Calculated properties

Zn$_{2}$SiGeAs$_{4}$ [I-4]
functional: PET-OMAD-S+D3(BJ) (machine-learned potential)
formation energy: -0.10 eV per atom